Task: estimate the HSEsol result for SnZrI6 (tin zirconium iodide) (R-3).
Answer: calculated energy band gap 1.54 eV

Task: estimate the HSE06 hybrid DFT result for Ca4ZnO5 (I4) (+5.4% shear strain between [001] and [110]).
Answer: ⟨dNN⟩ 2.241 angstrom, minimum first-shell coordination distance d_min of Zn 2.048 angstrom and longest Zn bond length in the first coordination shell 2.293 angstrom